Calculated properties

According to RPBE, Si diffusion along the Σ5 (001) twist grain boundary in bcc W (remark: the same calculation in r2SCAN missed its lab check) has an E_seg relative to the most stable bulk W site (negative = bound) of -1.46 eV.